{"compound": "Cu(CH3C(O)CHC(CH2)O)(acac) adsorbed on Cu(111)", "system": "acac: acetylacetonate", "method": "rev-vdW-DF2", "Cu–C bond length in the adsorbate [angstrom]": 2.12}